Computed values

When a neutral F vacancy in KNaTiF6 [P312] (27-atom cell) is calculated with PBEsol+SOC, the net spin magnetisation per cell is 0.993 μB, the maximum spin magnetic moment on a single atom is 0.603 μB and the largest single-atom μ_orb (magnitude) is 0.035 μB.
When a neutral vacancy on the arsenic sublattice (V_As) (site 2 of 3) in Ga6As5Sb [Pmm2] (24-atom supercell) is calculated with DFT (r2SCAN) (remark: doubtful: the moment doesn't fit the electron count, so bands are partly filled on this k-mesh), the net spin magnetisation per cell is 0.889 μB and the maximum spin magnetic moment on a single atom is 0.106 μB.
When a neutral vacancy on the phosphorus sublattice (V_P) (next to 4 Al) in InAl5P6 [C222] (24-atom supercell) is calculated with WC (remark: doubtful: the moment doesn't fit the electron count, so bands are partly filled on this k-mesh), the net spin magnetisation per cell is 0.798 μB and the maximum spin magnetic moment on a single atom is 0.053 μB.
When a neutral vacancy on the arsenic sublattice (V_As) in B4P2AsSb [P-4m2] (32-atom supercell) is calculated with vdW-DF2, the net spin magnetisation per cell is 0.998 μB and the maximum spin magnetic moment on a single atom is 0.100 μB.
When Re substituting for Mo in CaMoO4 [C2/c] (1 in 4) is calculated with PBEsol+U, the net spin magnetisation per cell is 1 μB and the maximum spin magnetic moment on a single atom is 0.629 μB.
We ran AM05 on Sb substituting for Se (site 2 of 2) in Pb8SSe6Te [Cmmm] (1 in 12) (remark: doubtful) and found that its net spin magnetisation per cell is 0.001 μB and its maximum spin magnetic moment on a single atom is 0.000 μB.
We ran DFT (PBEsol) on a neutral vacancy on the oxygen sublattice (V_O) in TiMn2O6 [P-31m] (27-atom supercell) (remark: not the ground state; doubtful: the moment doesn't fit the electron count, so bands are partly filled on this k-mesh) and found that its net spin magnetisation per cell is 19.82 μB and its maximum spin magnetic moment on a single atom is 3.005 μB.
When a nitrogen dopant on an oxygen site (N_O) in VOF [Pnma] (1 in every 8 substituted) is calculated with DFT (PBEsol), the net spin magnetisation per cell is 15 μB and the maximum spin magnetic moment on a single atom is 1.643 μB.